Nb5Ir (space group Cmmm) | HSE06 hybrid DFT | formation energy -0.35 eV per atom
orthorhombic ordered Mg0.8Zn0.2S0.4Te0.6 (space group Imm2) | r2SCAN meta-GGA | formation energy -1.14 eV per atom
tetragonal MgPtIn intermetallic (space group I4mm) | RPA@r2SCAN | formation energy -0.57 eV per atom
tetragonal titanium tantalum nitride (TiTaN) (space group P4/mmm) | HSE06 hybrid DFT (remark: doubtful: it includes the strain energy of another functional's geometry) | formation energy -1.20 eV per atom
hexagonal tin zinc sulfide (SnZnS2) (space group P6_3mc) | r2SCAN meta-GGA (remark: doubtful: it includes the strain energy of another functional's geometry) | formation energy -0.63 eV per atom
orthorhombic titanium gold boride (Ti2AuB2) (space group Cmmm) | SOGGA | formation energy -0.83 eV per atom
orthorhombic Hf2N4OSTi2 (space group Amm2) | GGA-PBEsol | formation energy -1.74 eV per atom
rhombohedral lutetium zirconium nitride (LuZrN2) (space group R-3m) | rev-vdW-DF2 | formation energy -2.08 eV per atom
tetragonal ordered Sn0.875Si0.125 (space group I-42m) | SCAN+rVV10 | formation energy 0.16 eV per atom
orthorhombic ordered Ga0.25Al0.75Sb (space group Pmm2) | GGA-PBEsol | formation energy -0.12 eV per atom
orthorhombic Ag2AsS3 (space group Imm2) | r2SCAN meta-GGA | formation energy -0.14 eV per atom
tetragonal strontium palladium zinc nitride (Sr2PdZnN) (space group P4/mmm) | HSE06 hybrid DFT | formation energy -0.42 eV per atom
tetragonal Ta6W4CuRh intermetallic (space group I4/mmm) | r2SCAN+D3(BJ)-ATM | formation energy -0.11 eV per atom
orthorhombic GePbSiSn (space group I2_12_12_1) | GGA-PBEsol | formation energy 0.20 eV per atom
cubic sodium calcium antimonide (NaCaSb) (space group F-43m) | HSE06 hybrid DFT (remark: doubtful: it includes the strain energy of another functional's geometry) | formation energy -0.87 eV per atom
MgSnN2 (space group P3m1) | PET-OMAD-S (machine-learned potential) | formation energy -0.35 eV per atom
tetragonal GeLaPd2Si (space group I4mm) | HSE06 hybrid DFT | formation energy -1.03 eV per atom
tetragonal RuCuGa2 intermetallic (space group P4/mmm) | PET-OMAD-S (machine-learned potential) | formation energy -0.22 eV per atom
rhombohedral cadmium tin telluride (CdSnTe2) (space group R-3m) | mBEEF (remark: doubtful: it includes the strain energy of another functional's geometry) | formation energy -0.27 eV per atom
cubic silver thallium aluminum fluoride (AgTl2AlF6) (space group Fm-3m) | LAK | formation energy -2.79 eV per atom
tetragonal magnesium yttrium silicide (Mg2YSi2) (space group P4/mmm) | mBEEF | formation energy -0.41 eV per atom
trigonal CsK2O8P2Sc (space group P-3m1) | GGA-PBEsol | formation energy -2.63 eV per atom
BaMoPO6 (space group P312) | rMS-RPBEl (remark: not the ground state) | formation energy -2.10 eV per atom
CaLaNi2Si4 (space group Amm2) | SevenNet-l3i5 (machine-learned potential) | formation energy -0.71 eV per atom
rhombohedral AgSScSe (space group R3m) | LAK (remark: doubtful: it includes the strain energy of another functional's geometry) | formation energy -1.37 eV per atom
monoclinic beryllium zinc selenide (BeZnSe2) (space group Cm) | r2SCAN+D3(BJ)-ATM (remark: doubtful: it includes the strain energy of another functional's geometry) | formation energy -0.87 eV per atom
tetragonal Ba2MnO2Sb2Zn2 (space group I4/mmm) | r2SCAN meta-GGA | formation energy -1.44 eV per atom
orthorhombic CN3RuTi3 (space group Pmm2) | HSE06 hybrid DFT (remark: doubtful: it includes the strain energy of another functional's geometry) | formation energy -1.17 eV per atom
tetragonal beryllium magnesium selenide (BeMg4Se5) (space group I-4) | MACE-MPA-0 (machine-learned potential) | formation energy -1.14 eV per atom
orthorhombic tantalum molybdenum carbide (Ta3MoC4) (space group Pmmm) | r2SCAN meta-GGA | formation energy -0.53 eV per atom
tetragonal tungsten molybdenum nitride (WMoN) (space group P4/nmm) | GGA-PBEsol | formation energy -0.25 eV per atom
cubic Nb3Co intermetallic (space group Pm-3n) | HSE06 hybrid DFT (remark: doubtful: it includes the strain energy of another functional's geometry) | formation energy 0.13 eV per atom